DFT results

- am-In₂O₃, nearest metal to an H on metal at an O vacancy holding one H (charge +1): r2SCAN ΔSCF (remark: not checked against measurements; a learned potential made the glass; without the cell's charged background, about 0.2 eV higher per unit of positive charge; some sites include a lasting rearrangement of the glass) core-level In 3d binding-energy shift (relative to its element's mean in the defect-free film, mean over 21 sites where that is In) 0.21 eV, core-level In 3d binding-energy shift (relative to its element's mean in the defect-free film, lowest of 21 sites where that is In) -0.16 eV, core-level In 3d binding-energy shift (relative to its element's mean in the defect-free film, highest of 21 sites where that is In) 0.65 eV, core-level In 3d binding-energy shift (relative to its element's mean in the defect-free film, mean over the 8 sites where it's bonded to 4 O and 1 H) 0.31 eV, core-level In 3d binding-energy shift (relative to its element's mean in the defect-free film, mean over the 13 sites where it's bonded to 5 O and 1 H) 0.15 eV
- vacuum-separated Hf₀.₅Zr₀.₅O₂ (001) slab containing 6 cation planes and constructed from the antipolar orthorhombic structure (space group Pbca), indexed on a 10.0 × 5.2 × 5.1 Å cell, Hf and Zr in alternate planes, bare, doped with 1 Ti for Hf per 53 Å² cell, dopants in the second cation layer: r2SCAN+rVV10 (remark: not checked against measurements; includes a lasting rearrangement of the host) solution energy (taking up rutile TiO2 and giving off monoclinic HfO2) 0.317 eV per Ti, change on doping in the vacuum-level step (face near the dopants minus far face) 0.76 eV
- Rh_Ta defect 3.3 Å beneath the Si-terminated (101̄2) surface of TaSi₂: rev-vdW-DF2 height of Rh above the clean surface's top atoms -3.49 Å, displacement of Rh from the lattice site 0.21 Å, distance from Rh to the nearest Si 2.48 Å, distance from Rh to the nearest Ta 3.10 Å, Bader charge of Rh -0.77 e, largest displacement of a host atom 0.30 Å
- clean Al(110) surface after addition of 6.7 O/nm², recoil ejection of Al from the surface, outward kick perpendicular to the surface on the Al atom (7 Al-Al plus 4 Al-O surface bonds, 1.75 Å below the top atom), 0.90 nm² supercell at 0 K: r2SCAN molecular dynamics (remark: not checked against measurements) outward kinetic energy left to the Al once it has escaped (estimated after a recoil of 8.683 eV) 0.48 eV, outward kinetic energy left to the Al once it has escaped (estimated after a recoil of 8.885 eV) 0.64 eV, outward kinetic energy left to the Al once it has escaped (estimated after a recoil of 12.91 eV) 4.24 eV
- CH2CHCHCH2 adsorbed on Rh(211) precovered with 5.6 O per nm², 1.07 nm² cell: r2SCAN+rVV10//rev-vdW-DF2 (remark: the same calculation in rev-vdW-DF2 missed its lab check on clean surfaces; the layer rearranges into a higher form than its reference, and a lower one may exist; the search may have missed a lower arrangement of the layer; the slab's lower magnetic state isn't used) adsorption energy (negative if bound) -2.64 eV, change in adsorption energy from the clean surface (positive if weaker) 0.66 eV
- amorphous InGaZnO_x (In/Ga/Zn molar ratio 2/1/1), O atom (bonded to 1 In, 1 Ga and 2 Zn; 3.04 Å from the defect) at an O vacancy (charge 0; the missing O was bonded to 3 In and 1 Zn; nearest metals In at 1.8 Å, Zn at 2.1 Å, In at 2.3 Å, In at 2.3 Å and Ga at 3.3 Å): LAK on r2SCAN geometries (remark: such values missed their lab check; a learned potential made the glass) quadrupole coupling C_Q of ¹⁷O 4.29 MHz
- substrate-free Hf₀.₅Zr₀.₅O₂ film with a thickness of 8 cation layers, cut parallel to the (101) plane of the polar Pca21 crystal, polarization along c, alternating Hf and Zr planes, 1 O per 37 Å² cell on each surface replaced by 2 F each: HSE06 on r2SCAN+rVV10 geometries (remark: not checked against measurements; the bare film is only metastable; it may have no barrier to the lower form; only metastable) change in ionisation energy from the bare film (from the bulk band edge, mean of both faces) 1.87 eV
- interstitial O near the interface of Al2O3 on Si(001), 0.5 Å into the amorphous Al2O3 from interface 2, the lower (001) face of Si against Al2O3, bonded to 2 Si at charge 0, bonded to 3 Al at charge -2, Fermi level at the VBM of Si, against O2 molecules: HISS (remark: one site in one model; includes a wider rearrangement of the stack; the defect moves or rebonds away from this site; not converged with the cell's size; its depth differs with its charge; not checked against measurements) formation energy (charge -2) -0.63 eV